{"compound": "B₄P₂AsSb", "space_group": "#25", "method": "PET-OMAD-S (machine-learned potential)", "cell volume per atom [Å³/atom]": 13.4}
{"compound": "Hf₄VS₆Se₄", "space_group": "#156", "method": "HSE06+D3(BJ)", "average DOS within approximately ±0.4 eV of the Fermi level [states/eV per atom]": 0.111, "spin polarization around the Fermi energy [%]": 72.23, "largest local magnetic moment (spin contribution) [μB]": 1.680}
{"compound": "AlB₂N₃", "space_group": "#8", "system": "P = 12 GPa", "method": "DFT-HSE06", "calculated band-gap energy [eV]": 3.90}
{"compound": "In₂Ga₃P₄Sb", "space_group": "#160", "system": "+1.6% equibiaxial strain in (0001)", "method": "r2SCAN+D3(BJ)-ATM", "cell volume per atom [Å³/atom]": 24.4}